compound; symmetry; case; functional; nearest-neighbor distance averaged over all atoms [Å]; vertical distance between the film's topmost and bottommost nuclei [Å]; closest atom–atom distance [Å]
C1 Hf2 N2 Zr1; P-3m1; (10-10) surface, 5.6 Å thin film; PBE; 2.075; 4.215; 2.036